Computed values

With HISS, we obtain for Ga7P6As (space group R3m) a theoretical maximum bandgap in the neighbourhood of the Fermi energy of 2.273 eV and a theoretical energy separation between the highest filled and lowest empty states of 2.273 eV. Calculations on the PdTiZn2 (110) surface (space group No. 216) (8.6-Å-thick slab) with optB88-vdW yield an electron work function of 4.53 eV. With r2SCAN meta-GGA, we obtain for Sn at the Ni position in L12 MnNi3 (1 out of 24) a lattice parameter a of 3.581 Å, an average nearest-neighbor distance at the 12-coordinate dopant site of 2.613 Å and a relative change in mean atomic volume of 2.756 %. Calculations on BrCl5Rb2Sn (space group No. 107) with PET-OMat-S+D3(BJ) (machine-learned potential) yield a heat of formation of -1.76 eV per atom. Calculations on a (10-10) thin film of Cu2MgPd3 (parent-cubic {211} orientation, thickness of about 7 Å, with replacement of the outermost copper by gold) with DFT (PBEsol) yield a mean NN distance of 2.563 Å, a distance between the outermost atomic planes of 6.363 Å and a nearest-neighbor distance between a substituted site and the rest of the film of 2.607 Å. With HSE06 hybrid DFT, we obtain for a neutral missing Ni atom (site 1 of 5) in ordered Ni2Ge0.75Si0.25 (space group No. 44) (simulation box of 36 atoms) a N(E) within ~0.4 eV of EF of 0.379 states/eV per atom. With MACE-MPA-0 (machine-learned potential), we obtain for ordered CaAl1.5Ga0.5B2O7 (space group No. 146) a heat of formation of -2.90 eV per atom. With r2SCAN meta-GGA, we obtain for a neutral In vacancy (next to 12 Cu, 1 In and 3 Sn) in Cu8In3Sn (space group P3m1) (36-atom cell) a mean radial shift ⟨Δr⟩ of the defect's first neighbours (negative if inward) of -0.070 Å and a maximum host-atom displacement Δr_max of 0.438 Å. Calculations on IrNb2S6 (space group No. 12) with PET-OMat-S (machine-learned potential) (remark: doubtful: it includes the strain energy of another functional's geometry) yield a heat of formation of -0.75 eV per atom. Calculations on Hf4Sb2VZr2 (space group No. 38) with HSE06 hybrid DFT yield a V/N of 21.3 A^3/atom. With MACE-MPA-0 (machine-learned potential), we obtain for the Pd11V (010) surface (space group No. 65) (17.4-Å-thick slab) a surface energy of 1.51 J m⁻². With DFT-LDA, we obtain for the Pd4PtTa2 (100) surface (space group No. 12) (4.4-Å-thick slab) (remark: doubtful: it includes the strain energy of another functional's geometry) a surface energy of 2.69 J m⁻². Calculations on the Al2AsGaSb2 (100) surface (space group No. 119) (8.5-Å-thick slab) with r2SCAN meta-GGA yield a CBM depth below vacuum of 4.02 eV. With HSE06 hybrid DFT, we obtain for the Pd3Pt2Zn2 (100) surface (space group No. 12) (13.1-Å-thick slab) (remark: doubtful: it includes the strain energy of another functional's geometry) a surface energy of 1.65 J m⁻². Calculations on the MnTa3 (110) surface (space group No. 123) (6.6-Å-thick slab) with HISS+SOC yield an electron work function of 4.81 eV. With DFT (PBEsol), we obtain for Cu3LaNiSc (space group No. 156) a heat of formation of -0.23 eV per atom.